First-principles data

Q: What does PET-OMat-S+D3(BJ) (machine-learned potential) give for ZnGaAlSeS2Te in P1?
A: The formation energy per atom is -0.72 eV per atom.

Q: What does BEEF-vdW give for TaHfSi2P2 in P4mm?
A: The formation energy per atom is -0.68 eV per atom.

Task: estimate the mBEEF result for WIrO4 in Cmmm.
Answer: formation energy per atom -1.41 eV per atom

Task: estimate the PET-OMat-S (machine-learned potential) result for TiNi2Si2 in I4/mmm.
Answer: formation energy per atom -0.63 eV per atom

Q: What does BLYP give for HfPtCu2 in P4/mmm?
A: The formation energy per atom is -0.37 eV per atom.

Q: What does rev-vdW-DF2 give for TaNbTiSi6 in P2 (remark: doubtful: it includes the strain energy of another functional's geometry)?
A: The formation energy per atom is -0.51 eV per atom.

Task: estimate the PET-OMat-S (machine-learned potential) result for Cs4BeBi2 in R-3m.
Answer: formation energy per atom -0.27 eV per atom

Task: estimate the r2SCAN result for Mg4Sc4ZnAg in Cmmm.
Answer: formation energy per atom -0.15 eV per atom